First-principles data

r2SCAN+rVV10 shifted to the HSE06 gap predicts that As1 Mg1 P1 Sr2 (Cmc21) has a calculated onset–gap separation (E_onset − E_gap) of 0.18 eV, a direct-transition absorption onset at α = 10 × 10⁴ cm⁻¹ of 2.76 eV, a direct-transition absorption coefficient α(589 nm) of 1.3 per μm and an ideal solar cell efficiency for a 0.5 μm thick absorber with direct absorption only of 19.4 %.
r²SCAN predicts that FeNi6Pd (P4/mmm) has a spontaneous magnetization of 0.97 T and a spin polarisation P(EF) of -66 %.
r2SCAN+U gives Li3NiCo2O6 (C2/m) an n-type DOS effective mass of 3.5 m_e, an effective DOS Nc (T = 300 K) of 1.7e+20 per cm³, a gap to the next-higher conduction band in the same spin channel of 2.52 eV, an energy of the opposite-spin conduction band minimum above the CBM of 1.82 eV, a hole effective mass of 3.1 m_e and a hole DOS mass mdh of 3.4 m_e.
r²SCAN predicts that intermetallic YCrAl5 (P4/mmm) has a formation energy of -0.25 eV per atom.
r²SCAN gives the actinium magnesium osmium oxide AcMgOsO6 (P312) a maximum spin moment within an atomic sphere of 0.43 μB.
HSE predicts that S2 Si1 (P21/c) has a calculated E_gap of 4.12 eV.
r²SCAN predicts that the thallium barium oxide Tl2Ba2O5 (Pnma) has a Bader volume averaged over Tl sites of 18.7 Å^3, a Bader volume averaged over Ba sites of 24.7 Å^3 and a Bader volume averaged over O sites of 15.7 Å^3.
r2SCAN+U predicts that Mn3 O14 P4 Sr1 (P21/c) has a conduction-band effective mass of 0.49 m_e.
r²SCAN gives Sr4IrO6 (R-3c) a rate of change of the band gap with pressure of -11.2 meV/GPa, a calculated band-gap deformation potential dE_g/d ln V of 1.19 eV, a calculated aV (lowest direct gap) of 0.99 eV, a d(log moment)/d(log volume) of 0.05 and a bulk modulus B of 105 GPa.
r2SCAN+U+rVV10 shifted to the HSE06 gap gives the thallium cobalt bromide Tl3CoBr5 (I4/mcm) a direct-transition absorption onset at α = 1 × 10⁴ cm⁻¹ of 3.31 eV, a calculated onset–gap separation (E_onset − E_gap) of 0.15 eV, a direct-transition absorption onset at α = 10 × 10⁴ cm⁻¹ of 4.50 eV, a direct-transition absorption coefficient α(589 nm) of 0.00 per μm and an ideal solar cell efficiency for a 0.5 μm thick absorber with direct absorption only of 2.2 %.
r²SCAN gives intermetallic GdIn3 (Pm-3m) an unscreened Drude plasma energy of 5.50 eV, a lowest plasmon frequency of 12.24 eV, a quasi-static Q_LSPR (−ε1/ε2) at 633 nm of 0.67, an absorptance averaged over the solar spectrum in the opaque limit of 30 %, a light transmittance τv of a 10 nm layer of 20 % and a ⟨ε2^inter⟩ (800–2500 nm) of 41.
r2SCAN+rVV10 predicts that the rubidium potassium cerium selenide Rb4KCe3Se8 (R-3m) has a Bader volume averaged over Rb sites of 29.3 Å^3, a Bader volume averaged over K sites of 19.4 Å^3, a Bader volume averaged over Ce sites of 20.6 Å^3 and a Bader volume averaged over Se sites of 40.4 Å^3.
r²SCAN gives intermetallic La2MgAl (Imm2) an unscreened Drude plasma energy of 3.40 eV, a smallest principal Drude plasma energy ħω_p of 2.66 eV, a lowest plasmon frequency of 11.42 eV, a quasi-static Q_LSPR (−ε1/ε2) at 633 nm of 0.39, an absorptance averaged over the solar spectrum in the opaque limit of 36 % and a light transmittance τv of a 10 nm layer of 22 %.
r2SCAN shifted to the HSE06 gap gives F13 K1 Sb4 (I-4) a direct-transition absorption onset at α = 1 × 10⁴ cm⁻¹ of 6.35 eV, a calculated onset–gap separation (E_onset − E_gap) of 0.23 eV, a direct-transition absorption onset at α = 10 × 10⁴ cm⁻¹ of 6.56 eV, a direct-transition absorption coefficient α(589 nm) of 0.00 per μm and an ideal solar cell efficiency for a 0.5 μm thick absorber with direct absorption only of 0.0 %.
r²SCAN predicts that the praseodymium rhenium oxide Pr2ReO5 (I4/m) has a volume per atom of 14.7 Å^3/atom.
r2SCAN shifted to the HSE06 gap gives the sodium tungsten oxide Na2W2O7 (Cmc21) a direct-transition absorption onset at α = 1 × 10⁴ cm⁻¹ of 4.39 eV, a calculated onset–gap separation (E_onset − E_gap) of 0.80 eV, a direct-transition absorption onset at α = 10 × 10⁴ cm⁻¹ of 4.61 eV, a direct-transition absorption coefficient α(589 nm) of 0.00 per μm and an ideal solar cell efficiency for a 0.5 μm thick absorber with direct absorption only of 0.0 %.
r²SCAN predicts that the zirconium aluminum carbide Zr2Al4C5 (R-3m) has an interband contribution to ε2 at 0.5 eV of 9.8, an interband contribution to ε2 at 0.75 eV of 5.0, an interband contribution to ε2 at 1 eV of 6.7, an interband contribution to ε2 at 1.25 eV of 9.6, an interband contribution to ε2 at 1.5 eV of 9.6 and an interband contribution to ε2 at 2 eV of 14.
r²SCAN gives P2 Pu1 Rb1 S7 (P21/c) a spontaneous magnetization of 0.21 T.
r2SCAN+rVV10 shifted to the HSE06 gap predicts that the palladium tantalum fluoride PdTaF6 (C2/m) has an index of refraction at 9° to the a-axis for a wavelength of 589 nm of 1.63, a refractive index approximately perpendicular to (001) at a wavelength of 589 nm of 1.65 and a refractive index along the b axis at 589 nm of 1.66.
r²SCAN gives AgCu2InF8 (I-4) a rate of change of the band gap with pressure of -3.8 meV/GPa, a calculated band-gap deformation potential dE_g/d ln V of 0.32 eV, a calculated aV (lowest direct gap) of 0.25 eV, a d(log moment)/d(log volume) of -0.02 and a bulk modulus B of 82.9 GPa.
r2SCAN+U+rVV10 gives the rubidium calcium manganese chloride RbCaMn2Cl8 (P-3) a volume per atom of 27.5 Å^3/atom.
r²SCAN gives intermetallic YScIr2 (Fm-3m) a real part ε1 of the complex permittivity for 633 nm light of -9.5 and an imaginary part of the dielectric function at 633 nm of 10.
r2SCAN+rVV10 gives As2 P1 Sn4 (I-42m) (remark: metallic, and in good metals electrons carry most of the heat) a K/G of 6.61, a longitudinal sound velocity of 2.94 km s⁻¹, a speed of sound (transverse waves) of 1.04 km s⁻¹, an average elastic wave velocity vm of 1.19 km s⁻¹, a Debye temperature of 117 K and a minimum lattice thermal conductivity of 0.31 W m-1 K-1.
r2SCAN+U shifted to the HSE06 gap gives the chromium vanadium oxide Cr2VO5 (I41/amd) a calculated onset–gap separation (E_onset − E_gap) of 0.36 eV, a direct-transition absorption onset at α = 10 × 10⁴ cm⁻¹ of 2.87 eV, a direct-transition absorption coefficient α(589 nm) of 0.00 per μm and an ideal solar cell efficiency for a 0.5 μm thick absorber with direct absorption only of 6.1 %.
r²SCAN predicts that Ag2 Ge1 O5 Ti1 (Cmc21) has an energy above the hull (EAH) of 78 meV atom⁻¹, a cohesive energy (E_coh) of 4.86 eV per atom and a mass density of 6.15 g/cm³.
HSE gives C9H14N2O2 (P21) a calculated smallest direct gap of 5.99 eV and a calculated band gap in the presence of spin-orbit coupling of 5.94 eV.
r²SCAN predicts that K2Sn(NH2)6 (R-3) has a K/G of 2.34, a longitudinal sound velocity of 3.22 km s⁻¹, a speed of sound (transverse waves) of 1.68 km s⁻¹, an average elastic wave velocity vm of 1.88 km s⁻¹, a Debye temperature of 252 K and a minimum lattice thermal conductivity of 0.74 W m-1 K-1.
r2SCAN+U gives the cesium europium iron oxide CsEuFeO3 (Cmcm) a Cs 5p PDOS per atom integrated over occupied states of 5.9, a centre of gravity of the occupied Cs 5p states with respect to the Fermi energy of -10.02 eV, a Eu 5d PDOS per atom integrated over occupied states of 1.1, a centre of gravity of the occupied Eu 5d states with respect to the Fermi energy of -4.60 eV, a Eu 4f PDOS per atom integrated over occupied states of 6.6 and a centre of gravity of the occupied Eu 4f states with respect to the Fermi energy of -0.45 eV.
r2SCAN+U gives CuMg14MnO16 (Pmmm) a spontaneous magnetization of 0.16 T and a spin polarisation P(EF) of 100 %.
r²SCAN predicts that intermetallic Ca2MgPt2In3 (Cm) has a DOS(EF) (with SOC) of 0.44 per eV per atom.
r²SCAN predicts that MnNi2Zn (Fm-3m) has a Mn 3d PDOS per atom integrated over occupied states of 5.7, a centre of gravity of the occupied Mn 3d states with respect to the Fermi energy of -2.87 eV, a Ni 3d PDOS per atom integrated over occupied states of 8.9, a centre of gravity of the occupied Ni 3d states with respect to the Fermi energy of -2.42 eV, a Zn 3d PDOS per atom integrated over occupied states of 10 and a centre of gravity of the occupied Zn 3d states with respect to the Fermi energy of -7.41 eV.
r2SCAN+rVV10 predicts that EuBr2·6H2O (P321) has a nearest-neighbour O–H distance of 0.97 Å, a nearest-neighbour H–Br distance of 2.37 Å and a nearest-neighbour Eu–O distance of 2.55 Å.